{"formula": "HfSiO4", "sg": "I41/amd", "case": "N on O's site next to interstitial H, charge -1, spin 1/2, about C1 symmetry, nucleus: N with 1 H at 1.03 Å, 1 Si at 1.70 Å and 2 Hf at 2.18 to 2.28 Å, part of the defect, 3.86 Å from the atom with the most spin", "xc": "r2SCAN on HSE06 geometries", "remark": "this charge is never the stable one; in a test radical the isotropic part was over 25% off the all-electron value", "isotropic part of the nitrogen-14 hyperfine tensor [MHz]": -0.23, "axial part b of the ¹⁴N hyperfine interaction (A∥ = a_iso + 2b) [MHz]": 0.06}
{"formula": "amorphous Al2O3 with 7.2 OH per nm²", "case": "reaction nPrCOOH → C4H7O2* + H* (by O-H scission; nPrCOOH = butanoic acid), 1.11 nm² cell, gas at 10 Pa", "xc": "transition-state theory on ωB97M-V//r2SCAN+rVV10", "remark": "r2SCAN+rVV10 missed its lab check on sticking probabilities; one patch of a glass that a learned potential made; the slab has a lower form; with estimated vibrations", "log k (base 10, k in s⁻¹) for the surface reaction from the adsorbed state at 250 °C": 10.2}
{"formula": "3-layer stack of InSe in AbbA CaaC AbbA stacking", "case": "stacking written from the bottom layer up, anion sites capitalized, field-effect doping with two symmetric gates, 300 K electronic temperature, no relaxation upon doping, top vacuum referenced to bottom vacuum, both extrapolated to the midpoint between the two surface atomic planes", "xc": "rev-vdW-DF2 with spin-orbit coupling", "remark": "the same calculation in r2SCAN+rVV10 missed its lab check", "out-of-plane potential step at hole sheet concentration p_s = 3×10¹³ cm⁻² [mV]": 0.0, "out-of-plane potential step at hole sheet concentration p_s = 1×10¹³ cm⁻² [mV]": 0.0, "out-of-plane potential step at hole sheet concentration p_s = 0.3×10¹³ cm⁻² [mV]": 0.0, "potential step ΔV at zero doping [mV]": 0.0, "electrostatic potential step at n_e = 0.3×10¹³ cm⁻² [mV]": 0.0, "electrostatic potential step at n_e = 1×10¹³ cm⁻² [mV]": 0.0}
{"formula": "reduced-density amorphous InGaZnO₄ (ρ = 5.24 g cm⁻³)", "case": "In atom (bonded to 6 O; 2.72 Å from the defect) at an O vacancy holding two H (charge +2; as one H on metal and a hydroxyl; the missing O was bonded to 2 In and 1 Ga; nearest metals Ga at 1.8 Å, In at 2.3 Å, In at 2.4 Å, Ga at 3.2 Å and In at 3.4 Å)", "xc": "r2SCAN meta-GGA", "remark": "such values missed their lab check, which had only other elements; a learned potential made the glass", "¹¹⁵In C_Q [MHz]": -270, "electric-field-gradient (EFG) asymmetry η": 0.48}
{"formula": "Hf₀.₅Zr₀.₅O₂ with the monoclinic P21/c structure and 18.8% cationic substitution by Ge", "case": "unstressed, disorder represented by a single Hf₁₃Zr₁₃Ge₆O₆₄ quasirandom cell", "xc": "HSE06 hybrid DFT", "remark": "not checked against measurements; the monoclinic phase is strongly distorted", "smallest of the three pseudocubic lattice parameters [Å]": 5.068, "length of the middle pseudocubic axis [Å]": 5.075, "longest edge of the pseudocubic cell [Å]": 5.366}
{"formula": "silyl-transfer reaction AlCl₃ + SiH₂Cl₂ → Al(SiHCl₂)Cl₂ + HCl in the gas phase", "xc": "CCSD(T)//ωB97X-D3(BJ)", "remark": "not checked against measurements", "enthalpy change of the reaction at 298 K [kJ mol⁻¹]": 150.4}
{"formula": "substrate-free 1L 2H-WS₂ with one Ru adatom", "xc": "r2SCAN+rVV10", "remark": "not checked against measurements", "binding energy of the free neutral atom to the sheet (positive if bound) [eV]": 2.53}
{"formula": "splitting of surface-bound NH₃ into surface-bound NH₂ and one hydrogen adatom on the (001) face of beta-Mo₂N terminated by molybdenum and nitrogen", "xc": "harmonic transition-state theory on RPBE//rev-vdW-DF2", "base-10 logarithm of the per-site reverse rate constant in s⁻¹ at 300 °C and unit coverages": 2.4, "log10 of the probability of reaction per surface impingement from the gas at 300 °C": -6.2}
{"formula": "t-PbTiO₃(001) (space group P4mm) between TiN(001) electrodes in short circuit", "case": "16 cation planes thick, ending in TiO2 below and PbO above, rock-salt TiN strained to fit the film, abrupt single-domain model", "xc": "r2SCAN+rVV10", "remark": "not checked against measurements", "lower principal epitaxial strain of the electrode on the film (tensile positive) [%]": -8.1, "higher principal misfit strain in the electrode fitted to the film (+ tensile, − compressive) [%]": -8.1}
{"formula": "NH₂ on Ru(0001)-(1×1)-H with H in fcc hollow sites", "case": "coverage 0.99 per nm², reacted: NH3 (with H from the surface, on Ru)", "xc": "vdW-DF2", "remark": "not checked against measurements; other products may be lower", "energy of reactive adsorption from the gas phase, negative for exothermic adsorption [eV]": -2.56}
{"formula": "gas-phase dissociative electron attachment e⁻ + BMeEt → BEt + CH3⁻", "xc": "ωB97M-V//ωB97X-D3(BJ)", "remark": "not checked against measurements", "thermochemical onset at 0 K [eV]": 3.13}
{"formula": "4.5 HCl/nm² adsorbed on hydroxylated monoclinic ZrO₂(1̄11) with an initial bridging-OH coverage of 4.5 nm⁻²", "case": "cell area 1.33 nm²", "xc": "r2SCAN+rVV10", "remark": "a rebuilt layer, which a real surface needn't reach; from a provisional projection", "mean ICOHP of the intact Zr–O back bonds before modification, for surface Zr bonded to 1 Cl of the added atoms [eV]": -3.93, "mean ICOHP of the intact Zr–O back bonds after modification, for surface Zr bonded to 1 added Cl [eV]": -4.01}
{"formula": "CH₂CO/Rh(111)", "xc": "optB88-vdW//rev-vdW-DF2", "remark": "the same calculation in rev-vdW-DF2 missed its lab check", "E_ads (negative if bound) [eV]": -1.71, "ΔE_f (vs. CH₄(g), H₂O(g), H₂(g)) [eV]": 2.07}
{"formula": "a-InZnO (In:Zn = 1:3)", "case": "Zn atom (neighbours O at 2.00, 2.02, 2.12 and 2.39 Å; H at 1.62 Å; nearest metal Zn at 2.81 Å; 1.62 Å from the defect) at an O vacancy holding two H (charge 0; as two H on metals; the missing O was bonded to 1 In and 3 Zn; nearest metals Zn at 2.1 Å, Zn at 2.1 Å, Zn at 2.3 Å, In at 2.3 Å and Zn at 3.2 Å)", "xc": "r2SCAN meta-GGA", "remark": "such values missed their lab check; a learned potential made the glass", "nuclear quadrupole coupling constant C_Q of ⁶⁷Zn [MHz]": -16.6, "electric-field-gradient (EFG) asymmetry η": 0.53}
{"formula": "Cu2O(100) with 5.6 bridging OH per nm² (a model of copper's native oxide), carrying the product of Ru(EtCp)2 → C14H17Ru* + H* (by C-H scission, and then H2O leaves to the gas, taking the surface's OH with it)", "case": "H2 adsorbed, 1.43 nm² cell", "xc": "r2SCAN+rVV10", "remark": "the precursor's own reaction is doubtful; the reference surface relaxed to a lower form", "shortest hydrogen–oxygen distance, from the molecule to the surface [Å]": 2.50, "total Bader charge of the adsorbed molecule [e]": 0.00}
{"formula": "exchange reaction Ir(CH₂CHCH₂)(CO)₃(g) + AlH₃(g) → IrH(CO)₃(g) + AlH₂(CH₂CHCH₂)(g)", "xc": "ωB97X-D3(BJ)", "molar reaction entropy Δ_rS at T = 298 K and p = 1 bar [J/(mol K)]": 44.4, "reaction zero-point energy change ΔE_ZPE [kJ mol⁻¹]": 2.0}
{"formula": "amorphous Ga2O3", "case": "O atom (neighbours Ga at 1.79 Å (which has 4 O), Ga at 1.91 Å (5 O), Ga at 2.19 Å (4 O); 2.47 Å from the defect) at an O vacancy holding one H (charge -1; as H on metal; the missing O was bonded to 3 Ga; nearest metals Ga at 1.7 Å, Ga at 1.9 Å, Ga at 2.2 Å, Ga at 2.7 Å and Ga at 3.2 Å)", "xc": "HSE06 ΔSCF on r2SCAN geometries", "remark": "not checked against measurements; a learned potential made the glass; metals trap two of the electrons, and in HSE06 such forms are almost never as stable as charge +1; without the cell's charged background, about 0.2 eV higher per unit of positive charge", "O 1s core-level binding energy shift relative to the O average in the defect-free film [eV]": -0.94}
{"formula": "free-standing (110) slab of cubic (Fm-3m) HfO₂ with 3 cation layers", "case": "pristine surface, fixed symmetry", "xc": "HSE06 on r2SCAN+rVV10 geometries", "remark": "not checked against measurements", "energy of the parent bulk crystal relative to the bulk monoclinic (P21/c) phase [meV per cation]": 237.2}
{"formula": "amorphous indium gallium zinc oxide with an atomic ratio of In:Ga:Zn = 1:1:2", "case": "O atom (bonded to 1 In and 3 Zn; 3.31 Å from the defect) at interstitial H (charge +1; as a hydroxyl; nearest metals In at 2.5 Å, Zn at 2.5 Å, In at 2.7 Å, In at 2.7 Å and Zn at 2.7 Å)", "xc": "r2SCAN meta-GGA", "remark": "such values missed their lab check; a learned potential made the glass", "¹⁷O quadrupolar coupling constant C_Q [MHz]": 2.35, "electric-field-gradient (EFG) asymmetry η": 0.41}
{"formula": "the aqueous conversion of [Al(C6H5O2)(H2O)4]²⁺ (octahedral, singlet, ligand bound by 1 phenolic O and 1 phenolic OH, protonated at coordinated phenolic O) to [Al(C6H5O2)(H2O)5]²⁺ (octahedral, singlet, ligand bound by 1 phenolic O, protonated at phenolic O)", "case": "balanced by liquid water; ligand, in any protonation state: catecholate", "xc": "ωB97M-V/SMD//B3LYP-D4 with 12 explicit outer waters and a learned potential's vibrations", "remark": "not checked against measurements; unsure by about 10 kJ/mol", "standard Gibbs free energy change at 25 °C [kJ mol⁻¹]": 28.0}
{"formula": "first intermediate in the aqueous cleavage of the Si-Si bond of SiH3-SiH3 (a cluster model of silicon) by HF2⁻", "case": "3 further explicit waters, etchant at 1 mol/L, associative path; at this point: adduct", "xc": "B3LYP-D4/C-PCM", "distance between the central Si and the leaving Si [Å]": 2.443, "Si-F bond length (entering group) [Å]": 1.914, "∠(new bond, bond to LG) [deg]": 176}
{"formula": "TiN(111) with a complete O monolayer at the would-be N positions and 1/3 ML of H bound to O", "case": "Al atom (in C5H14AlO; bonded to O and 2 C, and to O of the surface) of reacted AlMe2(OiPr) (turned into C5H14AlO (with H from the slab, on O)), surface concentration Γ = 1.08 nm⁻²", "xc": "PBEsol ΔSCF on r2SCAN+rVV10 geometries", "remark": "not checked against measurements; an idealized termination; other products may be lower; the hole is probably overscreened in this small cell", "core-level Al 2p3/2 binding-energy shift (relative to Al bonded to O and 2 C in gaseous AlMe2(OiPr), after adding the adsorbate-free surface's work function) [eV]": -1.91}
{"formula": "H2O adsorbed on Co/Si-terminated CoSi(100)", "xc": "r2SCAN+rVV10//rev-vdW-DF2", "remark": "the same calculation in rev-vdW-DF2 missed its lab check; the slab's lower magnetic state isn't used", "E_ads (negative if bound) [eV]": -0.85}
{"formula": "stack of α-In2Se3 (fourfold side down), α-In2Se3 (fourfold side down) and α-In2Se3 (fourfold side up) (bottom to top) in AbBcA CbBaC AcBbA stacking", "case": "registry given bottom first, anions in caps", "xc": "rev-vdW-DF2", "remark": "not checked against measurements; rough, as the gap is nearly or fully closed", "layer-layer binding energy per vdW interface [meV/Å^2]": 16.80, "ΔV (top vacuum − bottom vacuum) [mV]": -690.6, "2D electric polarization along the upward surface normal [pC/m]": -6.115}
{"formula": "H₂O* + O* → 2 OH* on the Si-terminated TaSi₂(101̄2) surface", "xc": "r2SCAN+rVV10//rev-vdW-DF2", "remark": "not checked against measurements; the surface itself rearranges", "reaction energy relative to isolated adsorbed species, without coadsorbate interactions [eV]": -0.49}
{"formula": "gaseous MoOF3", "case": "partial pressure 10 Pa in 100 Pa of N₂", "xc": "unimolecular rate theory on ωB97M(2)//PBE0-D3(BJ)", "remark": "the same calculation in ωB97M-V missed its lab check on main-group rates", "log10(k_max / s⁻¹) for total one-step unimolecular decomposition at 100 °C, with k_max an upper bound": -46.7, "log10(k_max / s⁻¹) for total one-step unimolecular decomposition at 200 °C, with k_max an upper bound": -33.4, "log10(k_max / s⁻¹) for total one-step unimolecular decomposition at 300 °C, with k_max an upper bound": -24.8, "log10(k_max / s⁻¹) for total one-step unimolecular decomposition at 400 °C, with k_max an upper bound": -18.9}
{"formula": "rock salt AlN with Ga on 16.7% of the cation sites", "case": "stress-free, one quasi-random Al40Ga8N48 cell", "xc": "r2SCAN+rVV10", "lattice parameter a [Å]": 4.066}
{"formula": "reaction Al(N(CH3)2)2(EtCp)* → Al(N(CH3)2)2* + (EtCp)* on Al/Ir-terminated IrAl(110)", "xc": "harmonic transition-state theory on RPBE//rev-vdW-DF2", "base-10 logarithm of the forward reaction rate constant in s⁻¹ at 200 °C": 7.7, "base-10 logarithm of the forward reaction rate constant in s⁻¹ at 300 °C": 8.8, "base-10 logarithm of the forward reaction rate constant in s⁻¹ at 400 °C": 9.5, "base-10 logarithm of the per-site reverse rate constant in s⁻¹ at 300 °C and unit coverages": 0.9, "log10 of the probability of reaction per surface impingement from the gas at 300 °C": -4.4}
{"formula": "NiSi", "sg": "Pnma", "case": "oxygen atoms inserted at random interstitial positions, 3.1 defects per 100 lattice sites, static lattice, directionally averaged", "xc": "PBEsol + Kubo-Greenwood", "remark": "not checked against measurements; a cell changed shape, which a film might not allow", "residual (zero-temperature) resistivity [micro-ohm cm]": 53.2, "specific residual resistivity of the defects ρ_0/c [μΩ cm per % of sites]": 17}
{"formula": "pristine W(110)", "case": "(cyclopentadienyl)trimethoxohafnium adsorbed on a full inhibitor layer of acetic acid (bound by AcOH → C2H3O2* + ½ H2; 7.4 per nm²), lateral cell area 1.48 nm², under 10 Pa of gas", "xc": "transition-state theory on r2SCAN+rVV10", "remark": "not checked against measurements; with estimated vibrations", "log10 of the equilibrium fractional coverage by the intact molecule at 250 °C, ignoring reactions": -9.7}
{"formula": "the aqueous oxidation of the Si-Ge bond of Si(OSiH3)3-GeH3 (a cluster model of SiGe under its native oxide) by peracetic acid", "case": "3 further explicit waters, etchant at 1 mol/L, multistep oxidation", "xc": "PBE0-D3(BJ)/SMD//B3LYP-D4", "remark": "this method missed its lab check; ωB97M-V's barriers for Ge and SiGe are far above those from measured etch rates", "activation free energy at 25 °C (largest rise from the reactants or any earlier minimum) [kJ mol⁻¹]": 76.8, "log10 k (Eyring, per bond, k in s⁻¹, 25 °C, 1 M etchant)": -0.7}
{"formula": "aqueous Si(NHSiH₃)(OSiH₃)(OH)-NHSiH₃ + HF + H₃O⁺ reaction (Si–N cleavage, silicon oxynitride cluster model)", "case": "3 extra explicit H2O, [preassociated etchant] = 1 M, associative mechanism", "xc": "LC-ωPBE-D3(BJ)/SMD//B3LYP-D4", "remark": "this method missed its lab check; ωB97M-V's Si-N barriers are far below those from measured etch rates", "activation free energy at 25 °C (largest rise from the reactants or any earlier minimum) [kJ mol⁻¹]": 32.6, "per-bond log10 TST rate (rate in s⁻¹) for 1 M preassociated etchant at T = 25 °C": 7.1}